Computed values

At the r2SCAN level, SrTiOsO6 [C2] shows a mean spins with what they induce (Os) of 2 μB.
At the r2SCAN level, TcTlCsF6 [P42nm, No. 102] (remark: Some of its fitted couplings may be false, so none of these values can be relied on) shows a mean spins with what they induce (Tc) of 3 μB.